[r²SCAN+rVV10] antipolar orthorhombic (Pbca) ZrO2 with Ge on 6.25% of the cation sites, with the dopants filling adjacent cation planes in turn, normal to the polar phase's c axis, stress-free, Zr30Ge2O64 cell: average Bader charge per Ge atom = 2.48 e, average Bader charge per Zr atom = 2.69 e, average Bader charge per O atom = -1.34 e